Computed values

We ran DFT (PBEsol) on Ti2SiGeN4O2 in P1, #1 and found that its lattice parameter along the a axis is 5.164 Å, its b lattice parameter is 5.668 Å, its lattice constant c is 5.688 Å, its crystal density is 3.192 g/cm³, its mean distance to the closest neighbouring atom is 1.756 Å and its min. Si–1NN distance is 1.649 Å.